First-principles data

[rev-vdW-DF2//r²SCAN+rVV10] a-Al2O3 (7.2 OH/nm²), dicarbonyl(methylcyclopentadienyl)(nitrosyl)molybdenum adsorbed on a full inhibitor layer of acetylacetone (enol) (bound by Hacac + OH* → C5H7O2* + H2O; 3.6 per nm²), in-plane cell area 1.11 nm² (remark: not checked against measurements; one patch of a glass that a learned potential made; the slab has a lower form): adsorption energy of the intact molecule, negative when bound = -0.54 eV
[optB88-vdW//r²SCAN+rVV10] clean ruthenium (0001) surface, bis(cyclopentadienyl)dimethylhafnium adsorbed on a full inhibitor layer of pyridine (bound by pyridine → pyridine*; 2.5 per nm²), less one molecule per cell,, in-plane cell area 1.57 nm² (remark: not checked against measurements): adsorption energy of the intact molecule, negative when bound = -1.29 eV
[optB88-vdW//r²SCAN+rVV10] clean copper (111) surface, trimethylaluminium adsorbed on a full inhibitor layer of acetic acid (bound by AcOH → C2H3O2* + ½ H2; 6.7 per nm²), in-plane cell area 1.48 nm² (remark: not checked against measurements): adsorption energy of the intact molecule, negative when bound = -0.48 eV
[optB88-vdW//r²SCAN+rVV10] clean molybdenum (110) surface, bis(tert-butylimido)bis(dimethylamido)molybdenum adsorbed on a full inhibitor layer of acetylacetone (enol) (bound by Hacac → C5H7O2* + ½ H2; 3.3 per nm²), less one molecule per cell,, in-plane cell area 1.54 nm² (remark: not checked against measurements): adsorption energy of the intact molecule, negative when bound = -1.14 eV
[rev-vdW-DF2//r²SCAN+rVV10] clean tungsten (110) surface, methanesulfonic acid adsorbed, in-plane cell area 1.13 nm² (remark: this method missed its lab check on desorption; a lower, reacted state exists): adsorption energy of the intact molecule, negative when bound = -1.01 eV
[r²SCAN+rVV10] model SiOCH: methylated a-SiO2, 2.8 Si-CH3 nm⁻², 1.4 OH nm⁻², bis(cyclopentadienyl)cobalt adsorbed on a full inhibitor layer of bis(dimethylamino)dimethylsilane (bound by SiMe2(NMe2)2 + H* → SiC4H12N* + C2H7N; 0.7 per nm²), in-plane cell area 1.45 nm² (remark: not checked against measurements; one patch of a glass that a learned potential made; the slab may have a lower form): adsorption energy of the intact molecule, negative when bound = -0.61 eV
[rev-vdW-DF2//r²SCAN+rVV10] a-HfO2 (6.7 OH/nm²), tetrakis(dimethylamido)hafnium adsorbed on a full inhibitor layer of methanesulfonic acid (bound by MeSO3H + OH* → CH3SO3* + H2O; 4.2 per nm²), in-plane cell area 1.19 nm² (remark: not checked against measurements; one patch of a glass that a learned potential made): adsorption energy of the intact molecule, negative when bound = -0.76 eV
[optB88-vdW//r²SCAN+rVV10] amorphous Si3N4 with 4.3 NH2 and 4.3 NH per nm², H2 adsorbed on a full inhibitor layer of hexafluoroacetylacetone (enol) (bound by Hhfac + NH2* → C5HO2F6* + NH3; 1.7 per nm²), 1.16 nm² cell (remark: r2SCAN+rVV10 missed its lab check on layers' densities and losses; one patch of a glass that a learned potential made; the slab has a lower form): adsorption energy of the intact molecule, negative when bound = -0.09 eV
[r²SCAN+rVV10] TiN(100) (clean surface), tetrakis(dimethylamido)hafnium adsorbed on a full inhibitor layer of aniline (bound by aniline → C6H6N* + ½ H2; 4.5 per nm²), in-plane cell area 1.78 nm² (remark: not checked against measurements; its electronic state is in doubt): adsorption energy of the intact molecule, negative when bound = -0.69 eV